DFT results

When monoclinic strontium niobium nitride (Sr2NbN3) [C2/c, no. 15] is calculated with HSE06, the calculated smallest valence-to-conduction band separation at the same k-point is 2.40 eV and the calculated Eg (with SOC) is 1.97 eV.